{"formula": "L12 Pt3Al", "case": "Be replacing Al, 1 of 8 replaced", "xc": "HSE06", "ΔE_sub [eV]": 2.0}
{"formula": "InAl4As2Sb3", "sg": "R3m, #160", "xc": "GGA-PBEsol", "calculated energy gap between occupied and unoccupied states [eV]": 0.000}
{"formula": "Cs3Cl2Br", "sg": "P-3m1", "case": "(10-10) surface, 8.6 Å film", "xc": "PBEsol+D3(BJ)", "calculated band-gap energy [eV]": 3.4}
{"formula": "Fe2Te", "sg": "P-3m1", "xc": "r2SCAN+D3(BJ)", "a-axis lattice constant [Å]": 4.188, "cell length c [Å]": 7.507}
{"formula": "Sc2ZnAl3", "sg": "R-3m, #166", "xc": "LDA", "V/N [Å3/atom]": 17}
{"formula": "CsTiTe2", "sg": "C2/c", "xc": "BEEF-vdW", "remark": "doubtful", "hole effective mass mh* harmonically averaged over directions [m_e]": 3.995}
{"formula": "In3Ga5Se4S4", "sg": "Pm", "case": "sheet, 2 layers", "xc": "r²SCAN", "hole effective mass mh* harmonically averaged over directions [m_e]": 5.723}
{"formula": "H2MnP2O7", "sg": "C2/c, #15", "case": "As replacing P, 1 of 8 replaced", "xc": "GGA-PBEsol", "total magnetic moment per cell [μ_B]": 20, "largest atomic spin magnetic moment [μ_B]": 4.253}
{"formula": "BaMg2AuAg", "sg": "I4mm, #107", "case": "(100) surface, 8.9 Å thick film", "xc": "mBEEF", "density of states N(E) averaged over approximately EF ± 0.2 eV [states/eV per atom]": 0.580}
{"formula": "HfRuPtSi2", "sg": "I-4m2, #119", "xc": "PET-OMat-S (machine-learned potential)", "lowest zone-centre optic mode frequency (negative when imaginary) [cm^-1]": 66.73}
{"formula": "Ta5W2", "sg": "R-3m, #166", "case": "(0001) surface, 6.5 Å thick film", "xc": "r2SCAN+rVV10", "E_vac − EF [eV]": 3.8}
{"formula": "FeAl", "sg": "Pm-3m", "case": "Pt substituting for Fe, 25% Pt", "xc": "HSE06", "remark": "doubtful: the cells may be in different spin or electronic states, so their differences needn't come from the stated change", "density of states N(E) averaged over approximately EF ± 0.4 eV [states/eV per atom]": 0.325, "spin polarization P close to the Fermi level [%]": -31.51, "total magnetic moment per cell [μ_B]": 6.853, "largest atomic spin magnetic moment [μ_B]": 2.565}
{"formula": "Hf6NO", "sg": "R-3, #148", "case": "(11-20) surface, 11.0 Å thick film", "xc": "HSE06", "calculated band-gap energy [eV]": 0.0}
{"formula": "CaBiS2Br", "sg": "C2/m, #12", "case": "(010) surface, 8.0 Å thick film", "xc": "r²SCAN", "surface energy [J/m^2]": 0.4}
{"formula": "TiAg4", "sg": "Immm", "xc": "r²SCAN", "elastic Debye temperature θD [K]": 261.4}
{"formula": "Cs2GeF2Cl4", "sg": "I4/mmm, #139", "case": "(100) surface, 14.0 Å thick film", "xc": "r²SCAN", "VBM depth below vacuum [eV]": 7.0}
{"formula": "CaMgCu", "sg": "P-62m", "xc": "vdW-DF3-opt1", "density of states N(E) averaged over approximately EF ± 0.2 eV [states/eV per atom]": 0.608}
{"formula": "red lead (Pb3O4)", "case": "Cu replacing Pb (3-fold site), 1 of 12 replaced", "xc": "HSE06", "cell length c [Å]": 6.702, "mean dopant-site bond length (CN = 3) [Å]": 1.909, "per-atom volume change ΔV/V0 [%]": -3.326}
{"formula": "PtAg5", "sg": "P4/mmm, #123", "case": "neutral Ag monovacancy (site 2 of 3), supercell size: 24 atoms, chemical potential limit: Pt-rich", "xc": "r2SCAN+D3(BJ)-ATM", "defect formation energy [eV]": 0.9}
{"formula": "Li2RuBr6", "sg": "P-31m", "case": "sheet, 2 layers", "xc": "HSE06+D3(BJ)", "largest atomic spin magnetic moment [μ_B]": 1.623}
{"formula": "BiSb3Te6", "case": "(010) surface slab, thickness ≈ 8 Å, indices referred to the ordered cell", "xc": "HISS", "calculated band-gap energy [eV]": 1.1}
{"formula": "Ru3PtGa4", "sg": "R-3m, #166", "case": "(10-10) surface, 6.1 Å thick film", "xc": "r2SCAN+D3(BJ)", "density of states N(E) averaged over approximately EF ± 0.2 eV [states/eV per atom]": 0.717}
{"formula": "Ta2CrMn3", "sg": "R-3m, #166", "xc": "PBEsol+DMFT", "maximum PM-phase persistent d-shell moment [μ_B]": 0.877, "largest instantaneous d-shell magnetic moment [μ_B]": 2.197}
{"formula": "Ba3Ru4Ga4", "sg": "I-43m, #217", "case": "Sr replacing Ba, 16.7% Sr doping", "xc": "r²SCAN", "a-axis lattice constant [Å]": 7.896, "mean dopant-site bond length (CN = 8) [Å]": 3.221, "per-atom volume change ΔV/V0 [%]": -0.758}